DFT results

Compound	Space group	System	Theory	Remark	Trap level Et − Ev (+2/0) [eV]	Trap depth Ec − Et (+2/0) [eV]
CdMgSeTe	R3m, no. 160	selenium vacancy	r2SCAN+rVV10 with HSE06 band edges	further charges may be stable	0.52	1.31